Crystal; Symmetry; System; Method; Remark; Result
gaseous Ru(OAc)3; -; name: tris(acetato)ruthenium; G0W0@ωB97X-D3(BJ)//ωB97X-D3(BJ); not checked against measurements; "binding energy of occupied level 1 (counted from the highest, with levels of like energy grouped) 8.8 eV; binding energy of occupied level 2 (counted from the highest, with levels of like energy grouped) 9.3 eV; binding energy of occupied level 3 (counted from the highest, with levels of like energy grouped) 9.6 eV; binding energy of occupied level 4 (counted from the highest, with levels of like energy grouped) 10.8 eV; binding energy of occupied level 5 (counted from the highest, with levels of like energy grouped) 11.1 eV; binding energy of occupied level 6 (counted from the highest, with levels of like energy grouped) 11.3 eV"
O on C's site with added H near the interface of nitrided SiO2 on the polar faces of 4H-SiC; -; Si-face 4H-SiC(0001)/nitrided SiO2 interface 1, 0.9 Å on the 4H-SiC side; DFT-r2SCAN; "one site in one model; the same calculation in HSE06 missed its lab check"; "transition level above valence band of 4H-SiC (+3/+1) 0.33 eV; transition level above valence band of 4H-SiC (+1/-1) 2.27 eV"
outward diffusion of H at the TiN(100) surface; -; H adlayer at 9.8 atoms nm⁻², 7 per cell, its weakest-bound atom from the most stable site 2.15–4.3 Å deep to the most stable site no deeper than 2.15 Å, other adatoms left on the surface, no tunneling; r²SCAN+rVV10 + harmonic transition-state theory on rescaled rev-vdW-DF2 geometries and vibrations; not checked against measurements; "log10 of the rate constant in s⁻¹ (200 °C) 8.6; log10 of the rate constant in s⁻¹ (300 °C) 9.4; log10 of the rate constant in s⁻¹ (400 °C) 10.0"
reaction Ta(N(CH3)2)5* + H* → Ta(N(CH3)2)4* + HN(CH3)2* on N-terminated ε-TaN(10-11); -; -; harmonic transition-state theory on RPBE//rev-vdW-DF2; "the barrier may be far too high, as the path may not begin at the reactant's lowest pose; only an estimate, as no saddle converged"; "log10 of the forward rate constant in s⁻¹ (200 °C, per site at unit coverages) -2.5; log10 of the forward rate constant in s⁻¹ (300 °C, per site at unit coverages) 0.4; log10 of the forward rate constant in s⁻¹ (400 °C, per site at unit coverages) 2.5; log10 of the backward rate constant in s⁻¹ (300 °C, per site at unit coverages) -17.8"
AlN (aluminum nitride); -; Zr_Al center, q = -1, S = 1, approx. C3v; r²SCAN on HSE06 geometries; -; "net spin on all the Al atoms 0.44 electrons; net spin on all the N atoms 0.50 electrons; net spin on all the Zr atoms 1.06 electrons"
Fe ad-cluster of 6 atoms on Ti(0001); -; best structure from the search, no reaction with the substrate; r²SCAN+rVV10; "this method missed its lab check; a larger cell may hold a lower, longer shape; rests on an intact structure that is metastable against reacting with the surface; the slab's magnetism may be an artefact; its magnetic state differs between methods"; energy to split into adsorbed clusters of 3 and 3 atoms 0.39 eV
MoN (molybdenum nitride); Pnma; Sc_Mo center; RPBE on r²SCAN geometries; "not checked against measurements; the perfect host can distort, which makes this less sure"; solution energy (against bulk Sc and bulk Mo) -2.38 eV
homogeneous gas-phase reaction of the Zr(N(CH3)2)4 precursor with Si2H6 (silylated product Zr(N(CH3)2)3(SiH3), byproduct SiH3N(CH3)2); -; -; transition-state theory with Eckart tunneling on r²SCAN-D4//ωB97X-D3(BJ); not checked against measurements; "log10 of the rate constant in cm³ molecule⁻¹ s⁻¹ (100 °C, high-pressure limit) -24.3; log10 of the rate constant in cm³ molecule⁻¹ s⁻¹ (200 °C, high-pressure limit) -22.6; log10 of the rate constant in cm³ molecule⁻¹ s⁻¹ (300 °C, high-pressure limit) -21.5; log10 of the rate constant in cm³ molecule⁻¹ s⁻¹ (400 °C, high-pressure limit) -20.6"
magnesium and molybdenum co-doped ZrO2, antipolar orthorhombic phase (Pbca), at 3.12% and 3.12% of cation sites, respectively; -; 0 GPa, Zr30MgMoO64 quasirandom supercell, single configuration; r²SCAN+rVV10; -; volume per cation site 33.46 Å³
bare β-Si3N4 (0001) surface; -; "Si atom (in Cl3Si; bonded to 3 Cl, and to Si of the surface) of the adsorbed product of the step SiCl3* → SiCl2* + Cl* (earlier: Si2Cl6 dissociates at its bond to SiCl3; SiCl3 = trichlorosilyl), θ = 0.67 nm⁻²"; HSE06 ΔSCF on r²SCAN+rVV10 geometries; "its lab check passed, but had no case like this; the surface is metastable, as it has a lower form; the product may have lower forms"; "core-level Si 2p3/2 binding energy (from the vacuum level of the adsorbate-free surface, calibrated to one measured line) 107.68 eV; core-level Si 2p3/2 binding-energy shift (relative to the substrate's own line) 0.87 eV"
bromellite (BeO); -; V_O–Li_Be pair, net charge -1 e; DFT-r2SCAN; "such values missed their lab check, which had only other elements; functionals differ on Be's initial-state shifts"; "initial-state Be 1s binding-energy shift from the perfect crystal (mean over 3 atoms 2.0 Å from the defect's centre) -0.51 eV; initial-state Be 1s binding-energy shift from the perfect crystal (one atom 2.6 Å from the defect's centre) -0.85 eV; initial-state Be 1s binding-energy shift from the perfect crystal (mean over 4 atoms 2.8 Å from the defect's centre) -0.83 eV"
a-InGaZnO4 model prepared by cooling at 3 K/ps; -; "Ga atom (neighbours O at 1.84, 1.87 and 1.89 Å; H at 1.52 Å; nearest metal Zn at 2.97 Å; 1.52 Å from the defect) at an O vacancy with one H 3.7 Å away (charge -1; as H on metal; the missing O was bonded to 1 In, 1 Ga and 2 Zn; the metals nearest to the vacant site are Ga at 1.2 Å, Ga at 1.7 Å, Ga at 2.8 Å, Zn at 3.0 Å and In at 3.3 Å)"; HSE06 ΔSCF on r²SCAN geometries; "not checked against measurements; a learned potential made the glass; it may ionize in a larger cell; metals trap two of the electrons, and in HSE06 such forms are almost never as stable as charge +1; without the cell's charged background, about 0.2 eV higher per unit of positive charge"; core-level Ga 2p binding-energy shift (relative to its element's mean in the defect-free film) 0.04 eV
near-interface O_i at the Al0.25Ga0.75N(0001)/Al2O3 interface; -; 0.9 Å into the amorphous Al2O3 from interface 1, the Ga face, (0001), of Al0.25Ga0.75N against Al2O3, bonded to 3 Al at charge +1, bonded to 3 Al at charge -2; DFT-HSE06; "one site in one model; a metastable level; the defect moves or rebonds away from this site; this method missed its lab check; includes rebonding"; mass-weighted displacement ΔQ between the charge states (0/-1) 7.1 amu^½ Å
Pca2₁ ZrO2 with 6.25% In on cation sites, compensated by vacancies on 1.56% of O sites; -; in-plane lattice fixed to the polar phase's (001) plane at +2% biaxial strain, most stable orientation of this phase, one Zr30In2O63 special quasirandom structure; DFT (LDA); not checked against measurements; "shortest edge of the pseudocubic cell 4.957 Å; middle edge of the pseudocubic cell 5.125 Å; longest edge of the pseudocubic cell 5.316 Å"
amorphous Ga-Zn oxide (Ga:Zn = 5:1); -; "Ga atom (bonded to 4 O; 2.59 Å from the defect) at interstitial H (charge +1; as a hydroxyl; nearest metals Ga at 2.3 Å, Ga at 2.4 Å, Ga at 2.5 Å, Ga at 2.6 Å and Ga at 3.4 Å)"; DFT-r2SCAN; "not checked against measurements; a learned potential made the glass; includes a lasting rearrangement of the glass; without the cell's charged background, about 0.2 eV higher per unit of positive charge; with the core hole its sign may differ"; "initial-state Ga 1s binding-energy shift (relative to its element's mean in the defect-free film) 0.02 eV; initial-state Ga 1s binding-energy shift (relative to the same atom without the defect) 0.20 eV"
α-cristobalite SiO2(101) with 4.9 single silanols per nm²; -; "N atom (in C6H16HfN2O; bonded to 2 C and Hf; N-C 1.45 Å, N-Hf 2.05 Å) of the adsorbed product of the step O-Hf(NEtMe)3* + O → O-HfO(NEtMe)2* + NEtMe (earlier: Hf(NEtMe)4 binds at O-H and loses NEtMe as HNEtMe), coverage 0.61 per nm²"; r²SCAN ΔSCF on r²SCAN+rVV10 geometries; "its lab check passed, but had no case like this; the product may have lower forms"; core-level N 1s binding energy (from the vacuum level of the adsorbate-free surface, calibrated to one measured line) 403.54 eV
first transition state in the aqueous cleavage of the Si-N bond of SiH(OH)2-NHSiH3 (a cluster model of silicon nitride) by F⁻ with NH4⁺; -; "3 further explicit waters, etchant at 1 mol/L, its parts already together, associative path; at this point: Si-F forms"; ωB97M-V/SMD//B3LYP-D4; -; "Si-N Wiberg bond order (bond to the leaving group) 0.73; intrinsic atomic orbital charge on the central Si 1.62 e; intrinsic atomic orbital charge on the leaving N -1.18 e; Si-F Wiberg bond order (forming bond) 0.17"
clean Si(111)-2×2 with adatoms; -; "reaction Ga(C2H5)3(g) → Ga(C2H5)2* + C2H5* (dissociative adsorption; Ga(C2H5)2 goes to the Si rest atom and C2H5 to the Si adatom) at an adatom and the nearest rest atom (bare Si and bare Si), 1.54 nm² cell"; transition-state theory on r²SCAN+rVV10; this method missed its lab check on barriers; "log10 of the rate constant of crossing the barrier in s⁻¹ (from the adsorbed state, 400 °C) 11.1; log10 of the rate constant of crossing the barrier in s⁻¹ (from the adsorbed state, 600 °C) 11.5; log10 of the rate constant of crossing the barrier in s⁻¹ (from the adsorbed state, 800 °C) 11.7; log10 of the rate constant of crossing the barrier in s⁻¹ (from the adsorbed state, 1000 °C) 11.9"
amorphous In-Zn oxide (In:Zn = 1:2); -; "O atom (bonded to 1 In and 3 Zn; 3.26 Å from the defect) at an O vacancy (charge 0; the missing O was bonded to 4 Zn; nearest metals Zn at 1.4 Å, Zn at 1.6 Å, Zn at 1.7 Å, Zn at 2.3 Å and Zn at 3.1 Å)"; DFT-r2SCAN; "not checked against measurements; a learned potential made the glass; with the core hole its sign may differ"; "initial-state O 1s binding-energy shift (relative to its element's mean in the defect-free film) -0.44 eV; initial-state O 1s binding-energy shift (relative to the same atom without the defect) 0.06 eV"
Ge(111), with one H on each top Ge atom; -; etch step (*Ge)SiH2F → *GeH + SiHF(g) (SiHF leaving), 1.25 nm² cell; HSE06-D3(BJ)//r²SCAN+rVV10; r2SCAN+rVV10 missed its lab check on desorption; reaction energy (to the separated products) 2.70 eV
step 1,3-cyclohexadiene* → cyclo[CH2CHCHCHCHCH]* + H* on Rh(111) bearing a precoverage of 9.9 F atoms per nm²; -; 1.01 nm² cell, chd: 1,3-cyclohexadiene; r²SCAN+rVV10//rev-vdW-DF2; "the same calculation in rev-vdW-DF2 missed its lab check on clean surfaces' barriers; the slab's lower magnetic state isn't used; the clean surface's value is doubtful"; energy of the transition state less that on the clean surface, both relative to the gas -0.27 eV
zinc-blende GaP; F-43m; As on Ga's site, net spin 0 μB at charge 0 and 1 μB at charge -1; HSE06 + one-dimensional multiphonon theory; "the carrier changes its orbital on the way; from an extrapolated curve; such values missed their lab check badly, and real capture can be far faster"; "direct multiphonon capture cross-section at 300 K (electron capture at charge 0) 7.4e-16 cm²; direct multiphonon capture cross-section at 150 K (electron capture at charge 0) 8.9e-17 cm²; direct multiphonon capture cross-section at 450 K (electron capture at charge 0) 1.3e-15 cm²; direct multiphonon capture coefficient at 300 K (electron capture at charge 0) 1.4e-08 cm³/s; activation energy of the capture cross-section near 300 K (electron capture at charge 0) 0.05 eV"
4H-SiC; -; S_C–C_Si pair, lowest-energy structure taken separately for each charge; DFT-r2SCAN; not checked against measurements; "relaxation volume (charge +1, Fermi level at the valence band top) 2.1 Å³; relaxation volume (charge +1, Fermi level at the conduction band bottom) 2.4 Å³; slope of the formation energy with tensile biaxial strain in the (001) plane (charge +1, Fermi level at the valence band top) -146 meV/%; slope of the formation energy with tensile strain under uniaxial stress along [100] (charge +1, Fermi level at the valence band top, minimum over orientations) -102 meV/%; slope of the formation energy with tensile strain under uniaxial stress along [100] (charge +1, Fermi level at the valence band top, maximum over orientations) 29 meV/%"
short-circuited stack of SrO-terminated SrRuO3(001) bottom electrode, tetragonal P4mm PbTiO3 (001) film and Al(001) top electrode; -; 17 cation planes thick, ending in TiO2, cubic perovskite SrRuO3 and fcc Al strained to fit the film, abrupt single-domain model, polarized away from the top interface, at the interface that the polarization points toward; r²SCAN+rVV10; "not checked against measurements; an electrode reconstructed"; "areal density of contacts from the film's Ti to the electrode's Sr 26.6 per nm²; shortest length of contacts from the film's Ti to the electrode's Sr 3.45 Å; mean length of contacts from the film's Ti to the electrode's Sr 3.45 Å; areal density of contacts from the film's Pb to the electrode's Sr 6.6 per nm²; shortest length of contacts from the film's Pb to the electrode's Sr 4.00 Å; mean length of contacts from the film's Pb to the electrode's Sr 4.00 Å"
homogeneous gas reaction in which RhCl(PF3) oxidatively adds H2S to afford RhH(SH)Cl(PF3); -; -; r²SCAN-D4//ωB97X-D3(BJ); "the same calculation in ωB97M-V missed its lab check on activation energies; part of the path wasn't followed, so the barrier may be higher"; transition-state enthalpy at 298 K (relative to the separated reactants, singlet path) -133.7 kJ/mol
V segregated to the coincidence interface between Mo(001) and TiN(001); -; on the highest-compression Mo site, 1 solute per 0.79 nm², 8:9 surface-cell ratio, 45° in-plane rotation, TiN under -0.7% and -0.7% strain; DFT-r2SCAN; "not checked against measurements; an idealized interface, with no sites tried inside the TiN"; segregation energy from a substitutional site in bulk Mo (negative if bound) -0.21 eV
monoclinic Ga2O3; -; Zr_Ga–Be_Ga pair, q = 0, 4-fold and 6-fold coordinated Ga sites, host Ga–O bond lengths 1.84–1.87 Å and 1.94–2.08 Å, respectively; DFT-r2SCAN; such values missed their lab check, which had only other elements; "initial-state Ga 2p binding-energy shift from the perfect crystal (one atom 2.7 Å from the defect's centre) 0.09 eV; initial-state Ga 2p binding-energy shift from the perfect crystal (one atom 2.8 Å from the defect's centre) 0.14 eV; initial-state Ga 2p binding-energy shift from the perfect crystal (one atom 3.9 Å from the defect's centre, the lower in value of 2 sorts there) -0.15 eV; initial-state Ga 2p binding-energy shift from the perfect crystal (one atom 3.9 Å from the defect's centre, the higher in value of 2 sorts there) 0.17 eV; initial-state Ga 2p binding-energy shift from the perfect crystal (one atom 4.1 Å from the defect's centre) -0.10 eV; initial-state Ga 2p binding-energy shift from the perfect crystal (one atom 4.3 Å from the defect's centre) 0.13 eV"
alpha-Al2O3; -; Tc_Al center, charge -1, spin 1/2, about C3 symmetry, nucleus: Al with 6 O at 1.87 to 1.98 Å, 2.65 Å from the atom with the most spin; r²SCAN on HSE06 geometries; the isotropic part lacks core polarization; "isotropic ²⁷Al hyperfine coupling a -6.60 MHz; axial ²⁷Al hyperfine coupling b (A∥ = a + 2b) 1.02 MHz"
MFM capacitor at V = 0 (film: Pca21 Hf0.5Zr0.5O2 (001), both electrodes: W (110)); -; 8 cation planes thick, ordered alloy, bcc W strained to fit the film, abrupt single-domain model, polarization counted from cubic fluorite, with 1 O added for each outermost cation at its top interface, polarized toward the top interface; r²SCAN+rVV10; not checked against measurements; shift of the top interface's electron barrier from the stoichiometric interface's -0.62 eV
shorted MIM structure with ruthenium-terminated RuAl(001) plates and a (001)-oriented P4mm KNbO3 insulator; -; NbO2-terminated bottom, KO-terminated top, 16 cation monolayers, CsCl-prototype RuAl electrodes strained to match the film, abrupt single-domain supercell; spin-polarized r²SCAN+rVV10 on geometries relaxed without spin; "not checked against measurements; the electrode is strained by up to 5.8%"; energy difference between the polarities (polarized up minus down) 0.07 J/m²
Hf0.5Zr0.5O2:Sc,F (antipolar Pbca, Sc = 3.12% of cations, F = 1.56% of anions); -; 0 GPa, Zr16Hf15ScO63F quasirandom supercell, single configuration; r²SCAN+rVV10; -; "mean Bader charge of Sc 2.14 e; mean Bader charge of Hf 2.73 e; mean Bader charge of Zr 2.69 e; mean Bader charge of O -1.35 e; mean Bader charge of F -0.82 e"
2-atom Au cluster on hydroxylated monoclinic HfO2(-111), with 2.3 terminal OH and 2.3 bridging OH per nm²; -; unreacted adsorbed state; DFT-PBEsol; the same calculation in r2SCAN+rVV10 missed its lab check; energy of the heaped or upright form less the flat-lying form 0.54 eV